DFT results

We ran PBEsol on RbAgI2 (P-3m1) (fixed RbAgBr2 cell) and found that its orientationally averaged effective hole mass (harmonic average) is 0.618 m_0.
When WMoS2Se2 (P-6m2) ((0001) in-plane biaxial strain of +3%) is calculated with PBE+D3(BJ) (remark: without LO-TO splitting), the top zone-centre optical mode is 439 cm-1.
We ran MACE-MPA-0 (machine-learned potential) on RuCoPtSi6 (Cmmm) and found that its volume per atom is 14.8 Å3/atom.
We ran PBEsol on Sc3BiO6 (R3) (uniaxial [0001] strain of +1.5%) and found that its volume per atom is 12.6 Å3/atom.
When YScAl4N6 (Cm) ((001) in-plane biaxial strain of -1.5%) is calculated with r2SCAN, the longest Sc–neighbour distance in the first coordination sphere is 2.303 Å and the lattice strain perpendicular to the (001) planes is 3.261 %.
We ran MACE-MPA-0 (machine-learned potential) on hafnium(IV) nitride (I-43d) and found that its formation enthalpy is -1.50 eV/atom.
We ran MACE-MPA-0 (machine-learned potential) on cubic SbRb3 and found that its volume per atom is 42.8 Å3/atom.
We ran LDA on NiCu2Li (P4/mmm) (fixed NiCu2Zn cell) and found that its lowest q = 0 optical phonon frequency ν_opt (minus sign if imaginary) is 161.9 cm-1.